{"formula": "Ta2AuAgS6", "sg": "C2/m, #12", "xc": "PBEsol", "E_mix (ref. AgTaS3 and AuTaS3, both Cmcm) [meV/atom]": -3.114}